iPrOH adsorbed on TiN(111), with a full layer of O in the places of the next N (coverage 1.08 per nm², intact) was studied in r2SCAN+rVV10 (remark: an idealized termination; a bond of the surface opens), where its length of the shortest adsorbate-to-surface O-Ti bond equals 2.05 Å and its largest change in C-O bond length on adsorption equals 0.057 Å.